Crystal; Theory; Mo-N bond length in the transition state (breaking bond) [Å]; Imaginary frequency of the transition state (magnitude, rigid slab) [cm^-1]; Transition-state net Bader charge of the adsorbate [e]; Zero-point energy contribution to the forward activation barrier [eV]
MoNF₃* dissociation to MoF₃* and N* on β-Mo₂N(001) (Mo/N termination); rev-vdW-DF2; 2.76; 76; -1.65; -0.06